Computed values

formula & space group & system & functional & remark & result \\
\hline
orthorhombic Zn$_3$CS & Pmmm, No. 47 & - & MACE-MPA-0 (machine-learned potential) & doubtful: it relaxed to a cell whose proportions differ from the given one's by over 8% & lowest optical phonon at the zone centre (negative if imaginary) -41.82 cm⁻¹ \\
trigonal InGa$_3$Se$_3$S & P3m1, No. 156 & uniaxial [1$\bar{1}$00] strain of +4.5%, laterally clamped & PBE+D3(BJ) & without LO-TO splitting & top optical phonon 291 cm-1 \\
rhombohedral SiSn & R3m, No. 160 & - & GGA-PBEsol & - & lattice constant a 4.220 Å; lattice constant c 52.17 Å; density 4.543 g/cm³; mean distance to the nearest neighbour 2.526 Å \\
InGa2BN4 & Cm & - & LAK & - & theoretical band gap 1.71 eV \\